With r2SCAN+rVV10 shifted to the HSE06 gap, we obtain for trigonal Cs<sub>3</sub>Sb<sub>2</sub>Br<sub>3</sub>Cl<sub>6</sub> (P-3m1) a long-wavelength refractive index of 2.05, a high-frequency dielectric constant of 4.20, an index of refraction n for 589 nm light of 2.22, a long-wavelength Δn of 0.023, a birefringence at 589 nm of 0.008 and an Abbe value of 6.3.